Simulation summary

[a mean-field microkinetic model on r2SCAN+rVV10//rev-vdW-DF2 (worse than guessing on published processes)] thermal ALD of tungsten on W(110) with WOCl4 as the precursor, followed by CH3CH2I and then H2, doses: 10 Pa for 2 s then 100 Pa for 10 s then 100 Pa for 10 s, with 5 s purges (remark: this model missed its lab check; no growth of W, with solid WC favoured; that may be false, as this functional puts deposition too far uphill; not yet steady): net W loading per cycle at T = 400 °C = 0.070 atoms/nm²